Simulation summary

According to transition-state theory on rev-vdW-DF2//r2SCAN+rVV10 (no better than guessing on published processes), the initial uptake of RuO4 after the inhibitor 1,3-dimethylimidazol-2-ylidene (100 Pa; a layer with a one-molecule gap in each cell wherever it stays) on bare TiN(100) versus amorphous Si3N4 with 4.3 NH2 and 4.3 NH per nm² (precursor at 10 Pa) (remark: this method missed its lab check on sticking probabilities; first steps on ideal surfaces, not a film's selectivity; one patch of a glass that a learned potential made; the slab has a lower form; this approach missed its lab check on selectivity; uptake on TiN(100) may be too high) has a log10(rate on TiN(100) / rate on Si₃N₄) at 150 °C of 9.5 and a log10(rate on TiN(100) / rate on Si₃N₄) at 250 °C of 9.0.